{"formula": "trigonal Ge3Si2Sn", "sg": "P3m1", "case": "(11-20) face, 4.1 Å thick hydrogen-passivated film", "xc": "DFT-PBEsol", "surface energy γ relative to the bulk crystal and gas-phase H2 [J m⁻²]": 0.268}
{"formula": "Zr2SnGeSi2N8", "sg": "Pm", "xc": "DFT-PBE", "remark": "doubtful", "hole effective mass mh* harmonically averaged over directions [m0]": 1.748}
{"formula": "trigonal Al2As3Ga4P3", "sg": "P3m1", "case": "substitutional Ge on the P site (Ge(P)) (site 3 of 3), 1/9 substitution", "xc": "DFT (LDA)", "remark": "doubtful", "M_tot per cell [Bohr magnetons]": 0.004, "max. atomic spin moment ms [Bohr magnetons]": 0.000}
{"formula": "Ta2O5", "sg": "Cmmm", "case": "(010) surface, 19.7 Å film", "xc": "PBE0@PBE", "conduction band minimum below the vacuum level [eV]": 3.8, "lab value": "Ta2O5 (phase not stated): electron affinity 3.3 eV"}
{"formula": "NaLi3TiSe4", "sg": "P-43m", "xc": "MACE-MPA-0 (machine-learned potential)", "K0 [GPa]": 24}
{"formula": "trigonal PtSSe3Zr", "sg": "P3m1", "xc": "rev-vdW-DF2", "electronic density of states near the Fermi level (within about 0.4 eV) [states/eV per atom]": 0.150}
{"formula": "hexagonal C2GaNb", "sg": "P6_3mc", "case": "neutral C monovacancy (V(C)) (next to 3 Ga and 1 Nb), 32 atoms per supercell, pure elements as reference", "xc": "PW91", "remark": "doubtful: it includes the strain energy of another functional's geometry", "energy of formation [eV]": 0.4}
{"formula": "trigonal Al2As3Ga", "sg": "P3m1", "case": "(11-20) face, 10.0 Å thin film", "xc": "HSE06@PBE", "calculated smallest direct gap [eV]": 1.701}